{"formula": "O vacancy in the near-interface region of crystalline monoclinic HfO2(001) on amorphous SiO2", "case": "a-SiO2 side, 6.2 Å from interface 1, site with 2 Si nearest neighbors", "xc": "DFT-r2SCAN", "remark": "one site in one model; a metastable level in HSE06; includes a wider rearrangement of the stack; not converged with the cell's size; the same calculation in HSE06 missed its lab check", "transition level above valence band of monoclinic HfO2 (+2/+1) [eV]": 2.39}